At the PBE0@PBE level, the (100) surface of matlockite-type SrFBr [P4/nmm] (4.2 Å film) shows a VBM depth below vacuum of 8.33 eV.

According to rev-vdW-DF2, the (10-10) facet of MnCu [R-3m, no. 166] (3.5 Å slab) (remark: doubtful) has an electron work function of 4.57 eV.

At the LDA level, the (11-20) facet of θ-tantalum nitride [P-6m2, no. 187] (10.3 Å slab) shows an electron work function of 4.69 eV. As measured, TaN (phase not stated) has a work function of 4.3 eV (film, approximate, gate metal).

According to HSE06@PBE, Zn3STe2 [Cm, no. 8] has a calculated direct band gap of 1.370 eV.

According to PBE+D3(BJ), As on the Bi site (As_Bi) (site 1 of 2) in Bi2Sb2SeTe5 [Cm, no. 8] (1 of 6 replaced) has a calculated energy separation between the highest filled and lowest empty states of 0.053 eV.

At the r2SCAN level, La2B4O8BrCl [P1, no. 1] shows a mixing enthalpy with respect to P-1 LaB2O4Cl and P-1 LaB2O4Br of 1.282 meV atom⁻¹.

At the PBEsol level, PtCo3Si4 [Amm2, no. 38] shows a lattice constant a of 3.434 Å, a unit cell dimension b of 5.650 Å and a lattice parameter c of 9.689 Å.

At the PBEsol level, the (111) surface of In [Im-3m] (5.5 Å film) (remark: doubtful: it includes the strain energy of another functional's geometry) shows a surface energy γ of 0.45 J m⁻². Measurements on In (I4/mmm) find a mean surface energy of 0.63 J/m² (generally measured just below melting point).

At the PBEsol level, Hf on the In site (Hf_In) (next to 1 As and 3 P) in In2Ga4P5As [P1, no. 1] (1 of 4 replaced) shows a lattice constant a of 3.970 Å, a unit cell dimension b of 6.513 Å, a lattice parameter c of 10.51 Å, a mean dopant–neighbour distance over the 4 closest atoms of 2.496 Å and a ΔV/V (per-atom volumes) of 0.232 %.

At the PBEsol level, the (111) surface of Zr [Fm-3m] (12.9 Å film) shows a ⟨dNN⟩ of 3.070 Å, a distance between the top and bottom atomic planes of the slab of 10.08 Å and a shortest interatomic contact of 3.048 Å.

At the PET-OMat-S+D3(BJ) (machine-learned potential) level, a 2D sheet of PbSiAs2 [R3m, no. 160] (1L) shows a cleavage energy of 0.22 J m⁻².

At the HSE06@PBE level, the (001) surface of SnGe2O6 [C2/c] (7.9 Å film) shows a calculated direct band gap of 2.760 eV.